Simulation summary

crystal; space group; system; theory; calculated band gap [eV]
ZrTaSnS6; Cm; +0.5% biaxial strain in the (001) plane; rev-vdW-DF2; 0.00
ferrous chloride (FeCl2); -; atomically thin sheet, using the CuCl2 cell parameters; PBEsol; 0.00
C9H7P3; P-1; +2% (001) biaxial strain; DD-RSH-CAM; 2.78
Pb4 S13 Sb6; P1; external pressure of 1.5 GPa; SG4; 0.82
Al2 Cr1 Fe5; I4/mmm; uniaxial strain ε = -2.4% along [001]; PBEsol+DMFT; 0.00
C12H14N4O6Cd; P-1; -; evGW0@r2SCAN; 5.65
Ga8P7Sb; I-42m; -0.8% biaxial strain in the (001) plane; r²SCAN; 1.46
Ca1 H1 Hg1 P1; P63mc; -; HSE06; 1.38